Simulation summary

HfC on CdS(000-1)
functional: r²SCAN
interfacial energy σ: -0.374 J m⁻²

Hf5Si3/SiGe(110) Schottky junction
functional: r²SCAN
interfacial energy σ: 0.826 J m⁻²

Mo/ZnS(001) Schottky junction
functional: r²SCAN
interfacial energy σ: 1.47 J m⁻²

AuGa2 on Ga2AsP(001)
functional: r²SCAN
interfacial energy σ: 0.728 J m⁻²

TiGe2/Si(111) Schottky junction
functional: r²SCAN
interfacial energy σ: 0.942 J m⁻²

Pt2Ge/Ge(100) Schottky junction
functional: r²SCAN
interfacial energy σ: -0.139 J m⁻²

In/Ga2AsSb(001) Schottky junction
functional: r²SCAN
interfacial energy σ: 0.310 J m⁻²

NbB2 on GaAs(001)
functional: r²SCAN
interfacial energy σ: 1.22 J m⁻²

Rh/Ga2AsP(001) Schottky junction
functional: r²SCAN
interfacial energy σ: -0.462 J m⁻²

CoSi on SiGe(001)
functional: r²SCAN
interfacial energy σ: 1.67 J m⁻²

Sc3Si5/GaP(110) Schottky junction
functional: r²SCAN
interfacial energy σ: 0.225 J m⁻²

RhGe/Ge(100) Schottky junction
functional: r²SCAN
interfacial energy σ: 1.06 J m⁻²

Ir/GaAs(100) Schottky junction
functional: r²SCAN
interfacial energy σ: 1.18 J m⁻²

PtSi/AlP(001) Schottky junction
functional: r²SCAN
interfacial energy σ: 0.650 J m⁻²

ZrN on BeTe(001)
functional: r²SCAN
interfacial energy σ: 1.03 J m⁻²

Zr5Si3/CdS(10-10) Schottky junction
functional: r²SCAN
interfacial energy σ: -0.396 J m⁻²

Mg/GaAs(110) Schottky junction
functional: r²SCAN
interfacial energy σ: -0.182 J m⁻²

Re/GaAs(100) Schottky junction
functional: r²SCAN
interfacial energy σ: 1.68 J m⁻²

Zr on Cd2SeTe(110)
functional: r²SCAN
interfacial energy σ: -0.510 J m⁻²

Ir/Ga2AsSb(001) Schottky junction
functional: r²SCAN
interfacial energy σ: 0.722 J m⁻²

Pt/CdTe(001) Schottky junction
functional: r²SCAN
interfacial energy σ: 0.448 J m⁻²

Pb/Si(100) Schottky junction
functional: r²SCAN
interfacial energy σ: 0.860 J m⁻²

K on CdS(000-1)
functional: r²SCAN
interfacial energy σ: -1.93 J m⁻²

Au/CdTe(110) Schottky junction
functional: r²SCAN
interfacial energy σ: 0.651 J m⁻²

Ti on Ga2AsSb(001)
functional: r²SCAN
interfacial energy σ: -0.770 J m⁻²

Ga on In2AsP(001)
functional: r²SCAN
interfacial energy σ: 0.277 J m⁻²

Zn/Ga2AsP(001) Schottky junction
functional: r²SCAN
interfacial energy σ: 0.509 J m⁻²

Ti on AlGaSb2(001)
functional: r²SCAN
interfacial energy σ: -0.0281 J m⁻²

Li on InGaP2(001)
functional: r²SCAN
interfacial energy σ: -2.30 J m⁻²

Ni3Ge/Ge(100) Schottky junction
functional: r²SCAN
interfacial energy σ: 0.977 J m⁻²

Pb/AlGaAs2(110) Schottky junction
functional: r²SCAN
interfacial energy σ: 0.622 J m⁻²

Ga on SiGe(001)
functional: r²SCAN
interfacial energy σ: 0.692 J m⁻²